Simulation summary

Calculations on a fluorine interstitial defect in bixbyite indium sesquioxide [Ia-3] (defect charge of -1) with DFT-HSE06 yield a 4th to 6th shortest F–O interatomic distance of 2.54 Å and a F–O stretching force constant for the 4th to 6th nearest O atoms of 3.4 eV/Å².
With DFT-r2SCAN, we obtain for a fluorine interstitial defect in wurtzite zinc monoxide [P6<sub>3</sub>mc] (defect charge of -1) a 4th to 6th shortest F–O interatomic distance of 2.51 Å and a F–O stretching force constant for the 4th to 6th nearest O atoms of 3.8 eV/Å².